We ran DFT (PBE) on ZrPbSe4 (space group #164) and found that its D(E) averaged from about 0.4 eV below to about 0.4 eV above EF is 0.400 states/eV per atom.
We ran DFT (PBE) on thiospinel CuTi2S4 (remark: doubtful) and found that its D(E) averaged from about 0.4 eV below to about 0.4 eV above EF is 0.479 states/eV per atom.
When YBa2Cu3O7 (space group Pmmm) (+1% biaxial strain in the (001) plane, other dimensions held) is calculated with DFT (PBEsol), the D(E) averaged from about 0.4 eV below to about 0.4 eV above EF is 0.333 states/eV per atom, the energy relative to the unstrained structure is 2.971 meV per atom and the average of the two in-plane principal stresses (tension taken as positive) is 3.554 GPa.
When MgCo6Si4Ge2 (space group #156) (-2% biaxial strain in the (0001) plane) is calculated with DFT (r2SCAN), the D(E) averaged from about 0.4 eV below to about 0.4 eV above EF is 0.445 states/eV per atom, the energy relative to the unstrained structure is 12.81 meV per atom and the average of the two in-plane principal stresses (tension taken as positive) is -8.711 GPa.
When SbBN2 (space group #38) is calculated with optB86b-vdW, the D(E) averaged from about 0.4 eV below to about 0.4 eV above EF is 0.401 states/eV per atom.
We ran PBE+D3(BJ) on TaW3S7Se (space group #156) (+1.5% biaxial strain in the (0001) plane) and found that its D(E) averaged from about 0.4 eV below to about 0.4 eV above EF is 0.177 states/eV per atom, its energy relative to the unstrained structure is 6.704 meV per atom and its average of the two in-plane principal stresses (tension taken as positive) is 4.012 GPa.
When AuCu5Sn6 (space group #164) (at 8 GPa) is calculated with DFT (PBEsol), the D(E) averaged from about 0.4 eV below to about 0.4 eV above EF is 0.294 states/eV per atom.
When HfTi3AlN3 (space group #187) is calculated with DFT (r2SCAN), the D(E) averaged from about 0.4 eV below to about 0.4 eV above EF is 0.279 states/eV per atom.
We ran DFT (PBE) on Mg5AgAuZn5 (space group #6) (-0.5% biaxial strain in the (010) plane) (remark: doubtful: the average over energy may be far from the value at the Fermi level itself, and can even change the other way) and found that its D(E) averaged from about 0.4 eV below to about 0.4 eV above EF is 0.329 states/eV per atom.
We ran DFT (LDA) on Ta4WTi2C7 (space group #8) (remark: doubtful: the average over energy may be far from the value at the Fermi level itself, and can even change the other way) and found that its D(E) averaged from about 0.4 eV below to about 0.4 eV above EF is 0.316 states/eV per atom.
We ran DFT (r2SCAN) on RuCo (space group #156) and found that its D(E) averaged from about 0.4 eV below to about 0.4 eV above EF is 0.995 states/eV per atom, its spin polarisation in the vicinity of the Fermi level is -9.80 % and its largest local spin magnetic moment μ_spin is 1.921 μ_B.
When MgCo6Ge3Si3 (space group P-6m2) (+2.4% biaxial strain in the (0001) plane) is calculated with DFT (r2SCAN), the D(E) averaged from about 0.4 eV below to about 0.4 eV above EF is 0.418 states/eV per atom.
When BaAu4S6 (space group #166) is calculated with DFT (PBE) (remark: doubtful), the D(E) averaged from about 0.4 eV below to about 0.4 eV above EF is 0.552 states/eV per atom.
When Ru6Ir (space group P-3m1) (at 6 GPa) is calculated with DFT (LDA), the D(E) averaged from about 0.4 eV below to about 0.4 eV above EF is 0.799 states/eV per atom.
We ran DFT (PBE) on Co3NiSi8 (space group #47) (+3% uniaxial strain along [001], other dimensions held) and found that its D(E) averaged from about 0.4 eV below to about 0.4 eV above EF is 0.294 states/eV per atom and its σ_uniaxial (tensile > 0) is 7.598 GPa.
We ran DFT (PBEsol) on Ta4Nb3C7 (space group R-3m) and found that its D(E) averaged from about 0.4 eV below to about 0.4 eV above EF is 0.334 states/eV per atom.